Compound  System  Theory  Remark  Result
α-cristobalite SiO2(101) with 4.9 single silanols per nm²  reaction O-SiMe2(NMe2)* + O3 → O-SiMe(NMe2)(CH2-OOOH)* (oxidant's insertion; following O-H* + SiMe2(NMe2)2 → O-SiMe2(NMe2)* + HNMe2; the grafted Si is bonded to one O of the surface), 1.63 nm² cell  rev-vdW-DF2//r²SCAN+rVV10  not checked against measurements; one determinant describes ozone poorly  backward barrier, largest climb from a minimum to a saddle 2.09 eV
H-terminated Ge(111) (one H per surface Ge atom)  etch step (*Ge)GeF3 + H2O(g) → *GeH + GeF3(OH)(g) (H2O breaking the last Ge-Ge back bond; once the site has reacted with 2 HF), 1.25 nm² surface cell  RPBE//r²SCAN+rVV10  r2SCAN+rVV10 missed its lab check on barriers; may include the relief of strain in an etched pit  backward barrier from the surface-bound products 1.40 eV